DFT results

ZnNaCsS₂ [C2/c, no. 15] | r2SCAN+rVV10 | cell volume per atom: 26 Å³ per atom